{"formula": "GaBNP", "sg": "P-6m2", "case": "under biaxial strain of +2.4% in the (0001) plane", "xc": "HSE06@PBE", "theoretical band gap [eV]": 0.66}
{"formula": "Mg₂TiGeO₆", "sg": "R3", "case": "under biaxial strain of +1.6% in the (0001) plane", "xc": "r2SCAN meta-GGA", "theoretical band gap [eV]": 3.49}
{"formula": "GeSnS₂Se₂", "case": "sheet, isotropic in-plane strain of +1.2%", "xc": "HSE06 hybrid DFT", "theoretical band gap [eV]": 1.03}
{"formula": "TiGe₂O₆", "sg": "C222", "xc": "PBE0", "theoretical band gap [eV]": 6.47}